Computed values

| Formula | Space group | Method | Remark | Result |
|---|---|---|---|---|
| triclinic C9H16ClNO5 | P-1, #2 | r²SCAN+rVV10 | - | ΔHf -0.53 eV/atom |
| monoclinic GaAuSr2N | P21/m, #11 | r²SCAN | - | reflectivity for light of wavelength 450 nm 30 %; reflectivity for light of wavelength 550 nm 31 %; reflectivity for light of wavelength 633 nm 39 %; reflectivity for light of wavelength 650 nm 39 % |
| tetragonal Fe2VSc | P4/mmm, #123 | r²SCAN | - | Js 0.37 T; spin polarization of the density of states at the Fermi level -29 % |
| tetragonal GaZnMn2 | P4/mmm, #123 | r²SCAN | - | average volume per atom 14.2 A^3/atom |
| orthorhombic Au2PtLa3 | Immm, #71 | r²SCAN | - | La–Pt nearest-neighbor distance 2.96 Å; La–Au nearest-neighbor distance 3.07 Å |
| tetragonal AcNaF4 | P4/mmm, #123 | r²SCAN | - | principal component of the electric field gradient at the fluorine site -0.55 ×10²¹ V/m²; asymmetry parameter of the electric field gradient at F 0.94 |
| monoclinic triiron aluminide | P2/m, #10 | r²SCAN | - | density of states at the Fermi level 0.44 per eV per atom |
| monoclinic Rb2S2O3·H2O | C2/m, #12 | r²SCAN | - | electron effective mass at 4° from the normal to the ab plane 0.57 m₀; effective electron mass in the b direction 0.95 m₀; effective mass of electrons at an angle of 4° to the crystallographic a axis 0.99 m₀ |
| CaPdTeO6 | P-31c | r²SCAN | - | average volume of calcium atoms by Bader partitioning 12.3 Å3; average volume of palladium atoms by Bader partitioning 10.9 Å3; average volume of tellurium atoms by Bader partitioning 8.6 Å3; average volume of oxygen atoms by Bader partitioning 14.1 Å3 |
| orthorhombic ZnPtLa2 | Amm2, #38 | r²SCAN | - | average volume per atom 26.4 A^3/atom |
| orthorhombic BiSnBa | Immm, #71 | r²SCAN+rVV10 | - | closest Sn–Sn contact distance 2.86 Å; Sn–Bi nearest-neighbor distance 3.03 Å; Ba–Bi nearest-neighbor distance 3.80 Å |
| cubic InAuSc2 | Fm-3m, #225 | r²SCAN | - | real part of the dielectric constant at a wavelength of 633 nm 4.3; imaginary part of the dielectric constant at a wavelength of 633 nm 12 |
| YNbRh2Bi2 | Pmn21 | r²SCAN | - | bismuth 6s occupation number per atom 1.6; centroid of the occupied Bi 6s PDOS (E_VBM = 0) -11.41 eV; bismuth 6p occupation number per atom 3.5; centroid of the occupied Bi 6p PDOS (E_VBM = 0) -3.16 eV |
| hexagonal Al13Au9Sr4 | P-6m2, #187 | r²SCAN | - | lightness (L*) 80; a* value 4; b* 7; colour coordinate C* (CIELAB) 8 |
| Pb3ZrTi2O9 | Cm | r²SCAN | - | bulk modulus K 86 GPa |
| monoclinic ScGeTe3 | P21/m, #11 | r²SCAN+rVV10 | - | interband imaginary permittivity ε″ at 0.5 eV 10; interband imaginary permittivity ε″ at 0.75 eV 21; interband imaginary permittivity ε″ at 1 eV 10; interband imaginary permittivity ε″ at 1.25 eV 11; interband imaginary permittivity ε″ at 1.5 eV 10; interband imaginary permittivity ε″ at 2 eV 12 |
| rhombohedral NpKS2 | R-3m, #166 | r²SCAN+rVV10 shifted to the HSE06 gap | - | static index of refraction (electronic only) 2.48; high-frequency relative permittivity 6.16; static electronic birefringence 0.669; birefringence Δn at 589 nm 0.345; direct absorption onset at α = 1 μm⁻¹ 1.38 eV; calculated E_onset − Eg 0.02 eV |
| Rb2PdBr2Cl2 | Pmm2 | r²SCAN+rVV10 | - | energy above hull (E_hull) 1 meV/atom; cohesive energy 3.17 eV/atom; density ρ 3.59 g/cc |
| rhombohedral Nb2Ti3La2Ba4O18 | R-3m, #166 | r²SCAN shifted to the HSE06 gap | - | static index of refraction (electronic only) 2.21; high-frequency relative permittivity 4.87; optical constant n at 589 nm 2.28; static electronic birefringence 0.073; birefringence Δn at 589 nm 0.081; Abbe number (νd) 24 |
| tetragonal Ga8CoDy2 | P4/mmm, #123 | r²SCAN | - | interband imaginary permittivity ε″ at 0.5 eV 41; interband imaginary permittivity ε″ at 0.75 eV 33; interband imaginary permittivity ε″ at 1 eV 42; interband imaginary permittivity ε″ at 1.25 eV 38; interband imaginary permittivity ε″ at 1.5 eV 34; interband imaginary permittivity ε″ at 2 eV 32 |
| orthorhombic Pt3Ba4Ge | Pmm2, #25 | r²SCAN | - | reflectivity for light of wavelength 450 nm 41 %; reflectivity for light of wavelength 550 nm 42 %; reflectivity for light of wavelength 633 nm 40 %; reflectivity for light of wavelength 650 nm 41 % |
| C12H7N2O7Pr | Cc | r²SCAN+rVV10 | - | CBM effective mass 2.90 m₀ |
| rhombohedral HoPm3Cs4S8 | R-3m, #166 | r²SCAN+rVV10 shifted to the HSE06 gap | 4f levels left out | direct absorption onset at α = 1 μm⁻¹ 3.40 eV; calculated E_onset − Eg 0.43 eV; direct absorption onset at α = 10 μm⁻¹ 3.59 eV; direct-transition absorption coefficient α(589 nm) 0.00 per μm; ideal solar cell efficiency η (thickness L = 0.5 μm, direct absorption) 1.6 % |
| tetragonal InPdZrSc | P4mm, #99 | r²SCAN | - | interband imaginary permittivity ε″ at 0.5 eV 50; interband imaginary permittivity ε″ at 0.75 eV 39; interband imaginary permittivity ε″ at 1 eV 34; interband imaginary permittivity ε″ at 1.25 eV 21; interband imaginary permittivity ε″ at 1.5 eV 19; interband imaginary permittivity ε″ at 2 eV 19 |
| rhombohedral chromium germanium carbide | R-3m, #166 | r²SCAN | - | mean Bader effective charge QB of Cr 1.11 e; mean Bader effective charge QB of Ge -0.64 e; mean Bader effective charge QB of C -1.59 e |
| SrNiRhSi2 | I-4m2 | r²SCAN | - | Ni–Si nearest-neighbor distance 2.36 Å; Rh–Si nearest-neighbor distance 2.36 Å; Sr–Si nearest-neighbor distance 3.22 Å |
| Ac2Au3Al4Ge | P-4m2 | r²SCAN | - | abs. cross section per particle volume (small sphere in water, 400–700 nm) 15 μm²/μm³; abs. cross section per particle volume (small sphere in water, 700–1350 nm) 6.5 μm²/μm³ |
| monoclinic Sr3Ge2Si2 | C2/m, #12 | r²SCAN | - | ΔHf -0.55 eV/atom |
| 6H-Ru2GdBa3O9 | - | r²SCAN | - | CBM effective mass 1.60 m₀ |
| orthorhombic ZrScSi2 | Amm2, #38 | r²SCAN | - | principal component of the electric field gradient at the scandium site 0.48 ×10²¹ V/m²; asymmetry parameter of the electric field gradient at Sc 0.18; Sc quadrupolar coupling constant CQ (absolute value) 2.53 MHz; highest Sc NQR frequency 0.541 MHz; principal component of the electric field gradient at the zirconium site 1.49 ×10²¹ V/m²; asymmetry parameter of the electric field gradient at Zr 0.19 |
| rhombohedral Pt4CsO8 | R-3m, #166 | r²SCAN | - | ΔHf -0.72 eV/atom |
| rhombohedral In2MgBiO6 | R3, #146 | r²SCAN | - | mean Bader effective charge QB of Bi 2.15 e; mean Bader effective charge QB of Mg 1.76 e; mean Bader effective charge QB of In 1.94 e; mean Bader effective charge QB of O -1.30 e |